With DFT (r2SCAN), we obtain for the (11-2) surface of Ge2NiU2 [C2/m, monoclinic] a surface energy σ of 1.37 J/m2. Calculations on the (11-1) surface of Ca5N6Si2 [C2/c, monoclinic] with DFT (r2SCAN) yield a surface energy σ of 1.12 J/m2. Calculations on Ba3O7Sr4 [Immm, orthorhombic] with Boltzmann equation in the hybrid HSE06 yield a mean relative phonon linewidth at 300 K (BTE, HSE06) of 8.04 %. Calculations on 2H-SnS2 [P-3m1] with r2SCAN+rVV10 yield a K_0 of 36 GPa. In experiments on it, the bulk modulus is 29 GPa (berndtite, single crystal, linear P-V fit to 5 GPa, static compression).